Simulation summary

Sc6IrAg5 [Cmmm] | DFT (r2SCAN) | Fermi-level DOS projected onto Sc 3d orbitals (per eV per Sc atom) 0.85 | Fermi-level DOS projected onto Ir 5d orbitals (per eV per Ir atom) 0.21 | Fermi-level DOS projected onto Ag 4d orbitals (per eV per Ag atom) 0.074
tetragonal Sn4Cu3RhSr2 [P-4m2, #115] | DFT (r2SCAN) | Fermi-level DOS projected onto Sr 4d orbitals (per eV per Sr atom) 0.44 | Fermi-level DOS projected onto Rh 4d orbitals (per eV per Rh atom) 0.85 | Fermi-level DOS projected onto Cu 3d orbitals (per eV per Cu atom) 0.11 | Fermi-level DOS projected onto Sn 5s orbitals (per eV per Sn atom) 0.056 | Fermi-level DOS projected onto Sn 5p orbitals (per eV per Sn atom) 0.47
tetragonal AlY2LaC [P4/mmm, #123] | DFT (r2SCAN) | Fermi-level DOS projected onto La 5d orbitals (per eV per La atom) 0.24 | Fermi-level DOS projected onto La 4f orbitals (per eV per La atom) 0.024 | Fermi-level DOS projected onto Y 4d orbitals (per eV per Y atom) 0.30 | Fermi-level DOS projected onto Al 3p orbitals (per eV per Al atom) 0.38 | Fermi-level DOS projected onto C 2p orbitals (per eV per C atom) 0.14
orthorhombic VBaSeS2 [Amm2, #38] | DFT (r2SCAN) | Fermi-level DOS projected onto Ba 5d orbitals (per eV per Ba atom) 0.052 | Fermi-level DOS projected onto V 3d orbitals (per eV per V atom) 1.11 | Fermi-level DOS projected onto Se 4p orbitals (per eV per Se atom) 0.38 | Fermi-level DOS projected onto S 3p orbitals (per eV per S atom) 0.25
Ta6Ni16Ge7 [Fm-3m] | DFT (r2SCAN) | Fermi-level DOS projected onto Ta 5d orbitals (per eV per Ta atom) 0.85 | Fermi-level DOS projected onto Ni 3d orbitals (per eV per Ni atom) 0.64 | Fermi-level DOS projected onto Ge 4s orbitals (per eV per Ge atom) 0.024 | Fermi-level DOS projected onto Ge 4p orbitals (per eV per Ge atom) 0.22
monoclinic ordered Sc3CSe0.5S1.5 [C2/m, #12] | DFT (r2SCAN) | Fermi-level DOS projected onto Sc 3d orbitals (per eV per Sc atom) 0.57 | Fermi-level DOS projected onto C 2p orbitals (per eV per C atom) 0.049 | Fermi-level DOS projected onto Se 4p orbitals (per eV per Se atom) 0.067 | Fermi-level DOS projected onto S 3p orbitals (per eV per S atom) 0.045
orthorhombic MnGdB4 [Pbam, #55] | DFT (r2SCAN) | Fermi-level DOS projected onto Gd 5d orbitals (per eV per Gd atom) 0.14 | Fermi-level DOS projected onto Gd 4f orbitals (per eV per Gd atom) 0.034 | Fermi-level DOS projected onto Mn 3d orbitals (per eV per Mn atom) 0.65 | Fermi-level DOS projected onto B 2p orbitals (per eV per B atom) 0.087
trigonal In6IrSr2 [P-3m1, #164] | DFT (r2SCAN) | Fermi-level DOS projected onto Sr 4d orbitals (per eV per Sr atom) 0.34 | Fermi-level DOS projected onto Ir 5d orbitals (per eV per Ir atom) 0.67 | Fermi-level DOS projected onto In 5s orbitals (per eV per In atom) 0.068 | Fermi-level DOS projected onto In 5p orbitals (per eV per In atom) 0.32